Computed values

1. surface reaction Al(CH$_3$)$_3$Cl(ads) + Rh(PF$_3$)$_2$(ads) → Rh(CH$_3$)(PF$_3$)$_2$(ads) + Al(CH$_3$)$_2$Cl(ads) on Rh(211): optB88-vdW//rev-vdW-DF2 (remark: the same calculation in rev-vdW-DF2 missed its lab check; a pose with a barely broken bond is lower; only an estimate, as no saddle converged) transition-state energy relative to the separately adsorbed reactants 1.02 eV
2. MoOCl$_4$ on an otherwise clean W(110) surface, coverage 0.88 per nm², reacted: split into MoCl2 (on W), O (on W) and 2 × Cl (on W), 1 Mo-O and 2 Mo-Cl bonds opened: vdW-DF2 (remark: the same calculation in r2SCAN+rVV10 missed its lab check) reaction energy for chemisorption from the gas, with reaction at the surface (negative = exothermic) -6.13 eV
3. Co substituting for Si at the asymmetric 61.9° grain boundary (1 -5 5)/(-7 -1 1) (Σ17) in fluorite CoSi2, lowest-energy of the configurations sampled, 3.96 antisite atoms nm⁻²: LAK + Landauer transport (remark: the same calculation in r2SCAN missed its lab check on pure metals' clean boundaries; may depend on the cell's size; without spin, though a magnetic state lies lower; may not be converged) resistance-area product 3.54 fΩ m², 1 − T̄ for electrons incident from the (1 $\bar{5}$ 5) grain (T̄ = mean transmission probability) 73.9 %, 1 − T̄ for electrons incident from the ($\bar{7}$ $\bar{1}$ 1) grain (T̄ = mean transmission probability) 73.5 %, G/A (Landauer) 0.2080 ×10¹⁵ S/m²
4. reaction [NbO(OH)3(H2O)2] + C5H8O2 ⇌ [NbO(C5H7O2)(OH)2(H2O)] + 2 H2O in aqueous solution, ligand, in any protonation state: acetylacetonate: PBE0-D3(BJ)/SMD//B3LYP-D4 with 12 explicit outer waters (remark: not checked against measurements, and ωB97M-V/SMD's mean absolute error on binding constants is 1.8 log units) log K at 25 °C 8.8
5. La/Y co-doped ZrO$_2$ (3.12/3.12 cat.%, antipolar o-phase, Pbca) with 1.56% of its O sites vacant for charge balance, fully relaxed, single Zr$_{30}$LaYO$_{63}$ SQS: DFT (PBEsol) (remark: not checked against measurements) relative energy (polar Pca2_1 phase = 0) -9.5 meV per formula unit
6. (Ca, Ti)-codoped AlN in the rocksalt structure (12.5% and 12.5% of cation sites, respectively), fully relaxed, single Al$_{36}$Ca$_6$Ti$_6$N$_{48}$ SQS: DFT (PBEsol) (remark: the same calculation in HSE06 missed its lab check) calculated band gap (counting any defect levels) 0.9 eV
7. aqueous [Ru(NO3)(H2O)5]²⁺, octahedral, doublet, ligand bound by 1 O; ligand, in any protonation state: nitrate: B3LYP-D4/C-PCM with 12 explicit outer waters average Ru–O(ligand) bond length 2.050 Å, average ruthenium–water bond length 2.054 Å, number of solute–outer water hydrogen bonds with the solute as donor 9, number of hydrogen bonds accepted from outer-sphere water molecules 3
8. amorphous SiO$_2$ surface with an OH density of 4.1 nm⁻², reaction [CHO2]* + HfCp(NMe2)3 → NMe2* + [CHO2]Hf(C5H5)(NMe2)2 (HfCp(NMe2)3 = (cyclopentadienyl)tris(dimethylamido)hafnium) at a full inhibitor layer of HCOOH (bound by HCOOH + OH* → CHO2* + H2O; 4.1 per nm²), in-plane cell area 1.45 nm², pressure of the gas 10 Pa: transition-state theory on r2SCAN+rVV10 (remark: not checked against measurements; one patch of a glass that a learned potential made; the slab has a lower form; with estimated vibrations) log₁₀ of the net reaction rate per surface site (s⁻¹) at 150 °C, side reactions ignored -15.8, log₁₀ of the net reaction rate per surface site (s⁻¹) at 250 °C, side reactions ignored -13.9, log₁₀ of the net reaction rate per surface site (s⁻¹) at 350 °C, side reactions ignored -12.6
9. free pair of neutral sodium and tantalum atoms, lowest electronic state obtained, classical binary collision, repulsive part of the potential only, energy in the centre-of-mass frame: scalar-relativistic Hartree-Fock (remark: not checked against measurements) σ$_m$ at 100 eV 3.67 Å², σ$_m$ at 300 eV 2.10 Å², σ$_m$ at 1000 eV 1.08 Å², σ$_m$ at 3000 eV 0.541 Å²
10. β-Si3N4(0001) with 6.0 F and 6.0 NH per nm², surface Si atom (bonded to 4 N; 2.7 Å below the surface's top heavy atom; one of 9 alike): PBEsol ΔSCF on r2SCAN+rVV10 geometries (remark: its lab check passed, but had no case like this) vacuum-referenced Si 2p3/2 core-level binding energy calibrated against one experimental peak 106.75 eV
11. pristine ($\bar{1}$11) facet of m-ZrO$_2$, surface Zr atom (bonded to 6 O, and to O of the adsorbate; 1.4 Å below the adsorbate-free surface's top heavy atom; one of 3 alike) beside intact adsorbed Mo(CO)6, at a coverage of 0.75/nm²: r2SCAN ΔSCF on r2SCAN+rVV10 geometries (remark: its lab check passed, but had no case like this; its calibration, in a metal, may not carry over; less sure, as electrons probably drifted into a level that the hole pulls down; less sure for a transition metal in a compound) Zr 3d5/2 BE (vs. E$_{vac}$ of the adsorbate-free surface, one-point calibration to experiment) 186.74 eV
12. the aqueous conversion of [Hf(C6H5O7)(OH)3]²⁻ (distorted octahedral, singlet, ligand bound by 1 alcohol OH and 2 carboxyl O, protonated at coordinated alcohol O) to [Hf(C6H5O7)(OH)3(H2O)]²⁻ (octahedral, singlet, ligand bound by 1 alcohol O and 1 carboxyl O, protonated at carboxyl O), balanced by liquid water; ligand, in any protonation state: citrate: PBE0-D3(BJ)/SMD//B3LYP-D4 with no outer waters (remark: not checked against measurements) standard free energy change ΔG° at 25 °C 28.0 kJ/mol